* interstitial H near the interface of SiO2 on Si(111), 2.5 Å into the Si from interface 2, bonded to 2 Si at charge +1, bonded to 1 Si at charge -1: r²SCAN (remark: one site in one model; a metastable level in HSE06; the same calculation in HSE06 missed its lab check) transition level above valence band of Si (+1/0) 0.58 eV, transition level above valence band of Si (0/-1) 0.53 eV